Crystal & Theory & Remark & E_segr vs the solute in its ground-state site in bulk Ir (<0 = bound) [eV] \\
\hline
Co diffusion along the Σ5 (210)[001] symmetric tilt grain boundary in fcc Ir & RPBE & the same calculation in r2SCAN missed its lab check & -0.16 \\